Computed values

When the (11-20) surface of InGa2B2Sb5 (R3m) (6.1 Å film) is calculated with PBEsol, the DOS within ~0.2 eV of EF is 0.190 states/eV per atom.
We ran MGGAC on a (110)-oriented surface of antifluorite Mg₂Ge (Fm3̄m) (thickness t = 11.2 Å) and found that its CBM depth below vacuum is 3.30 eV.